First-principles data

compound	symmetry	system	method	remark	result
trigonal cesium hexafluorohafnate	P-3m1	niobium substituting for hafnium	r2SCAN with HSE06 band edges	-	number of unpaired electrons in the +1 charge state 0.00; number of unpaired electrons in the 0 charge state 1; number of unpaired electrons in the -1 charge state 2; number of unpaired electrons in the -2 charge state 3
tetragonal InLa2Ge2(100)	P4/mbm	terminated by half a plane of In over Ge	r²SCAN	-	perpendicular relaxation of the outermost indium atoms away from the slab's central plane -0.32 Å
MgBeTe2	I-42d	(101) surface, ending in half a plane of Te over Be	r2SCAN+rVV10	-	occupied surface-state level above the bulk VBM 1.10 eV; direction-averaged surface stress (tensile positive) 0.1 N/m
YNiBC	P4/nmm	(100) surface, ending in YNiBC over YNiBC	r²SCAN	-	work function φ 3.6 eV
thortveitite-type magnesium pyrophosphate(11-1)	-	terminated by half a plane of O over half a plane of O and P, from the bulk band edges	HSE06	-	electron affinity (EA) 2.6 eV
Ca4Nb2O9	P21/c	interstitial O	r2SCAN with HSE06 band edges	further charges may be stable	(0/-2) CTL above the VBM 2.68 eV; (0/-2) CTL below the CBM 2.27 eV
L12 AgCu3(110)	Pm-3m	terminated by 2 Cu over CuAg	r²SCAN	-	work function φ 4.4 eV
tetragonal Bi4Ba8OF2(001)	I4/mmm	terminated by Ba over Bi, from the bulk band edges	HSE06	-	IP 2.8 eV